Calculated properties

LuOH (space group R-3m) / PBEsol / calculated energy gap: 2.5 eV
La2MoO5 (space group I4/m), Sb substituting for Mo, 1 in 4 / PBEsol+DMFT / largest screened d-shell local moment in the paramagnetic phase: 0.483 Bohr magnetons / largest instantaneous d-shell moment m$_{inst}$: 1.656 Bohr magnetons
Zr$_{5}$Si$_{3}$ (space group Fmmm), W atom occupying a Zr lattice site ($\mathrm{W_{Zr}}$) (14-fold site), 1 out of 20 / r²SCAN+SOC / energy of substitution: 0.6 eV
In$_{4}$Cu$_{5}$Ni$_{3}$ (space group P-3m1) / r²SCAN+rVV10 / volume: 14 Å3/atom
monoclinic zinc diarsenide, Au atom occupying a Zn lattice site ($\mathrm{Au_{Zn}}$) (site 1 of 2), 1 out of 16 / LDA (remark: doubtful: it includes the strain energy of another functional's geometry) / energy of substitution: 0.8 eV
ZnRh$_{3}$Hf$_{4}$ (space group I4/mmm), Ni atom occupying a Rh lattice site ($\mathrm{Ni_{Rh}}$) (14-fold site), 1 out of 12 / PBEsol / mean density of states in a window of roughly ±0.4 eV centred on E$_{F}$: 0.754 states/eV per atom
Al$_{2}$PtCo$_{2}$Mo$_{3}$ (space group Pm), neutral Al on the Pt site ($\mathrm{Al_{Pt}}$), supercell size: 32 atoms, reference: pure elements / PBEsol / E$_{f}$: 1.0 eV
MoW$_{4}$C$_{5}$ (space group P-6m2), Nb atom occupying a W lattice site ($\mathrm{Nb_{W}}$) (site 1 of 2), 1 out of 16 / HSE06 / energy of substitution: 0.0 eV
hexagonal hafnium diboride, Ti atom occupying a Hf lattice site ($\mathrm{Ti_{Hf}}$), 1 out of 8 / PBEsol / energy of substitution: 0.1 eV
In2AlAs3 (space group Cm), Hg substituting for Al, 1 in 5 / r2SCAN (remark: doubtful) / energy of substitution: 2.1 eV
Ba2Ir3O8 (space group C2/m), N substituting for O (site 2 of 3), 1 in 16 / vdW-DF (remark: doubtful: it includes the strain energy of another functional's geometry) / energy of substitution: 2.3 eV
SnInMg$_{14}$ (space group P4/mmm), Ga atom occupying a Mg lattice site ($\mathrm{Ga_{Mg}}$) (site 2 of 5), 1 out of 28 / HSE06 / energy of substitution: -0.3 eV
Al$_{7}$P$_{4}$As$_{3}$ (space group P1), neutral native P interstitial ($\mathrm{P_{i}}$), supercell of 28 atoms / LDA (remark: doubtful) / calculated maximum gap around the Fermi energy: 0.641 eV
(11-20)-oriented ScTlGeBr6 surface (space group P312, no. 149), d_slab = 14.0 Å / r2SCAN / calculated energy gap: 3.0 eV
Y3IrNi2Al3 (space group P-62m), (10-10) surface, 18.1 Å film / r²SCAN-L (remark: doubtful: it includes the strain energy of another functional's geometry) / surface energy γ: 1.5 J/m^2
PdSrP (space group P-6m2), neutral Sr vacancy ($\mathrm{V_{Sr}}$), supercell size: 24 atoms, reference: pure elements / PBEsol (remark: doubtful) / E$_{f}$: 4.1 eV